{"formula": "LiDy2Si2", "sg": "#127", "xc": "DFT-PBEsol", "B_0 [GPa]": 74}
{"formula": "Sr2Cu3Zn8Al6", "sg": "#166", "xc": "DFT-PBEsol", "B_0 [GPa]": 84}
{"formula": "Cu3PSe3S", "sg": "#8", "xc": "DFT-r2SCAN", "B_0 [GPa]": 76}
{"formula": "Ni2Al3Si", "sg": "#115", "xc": "DFT-r2SCAN", "B_0 [GPa]": 136}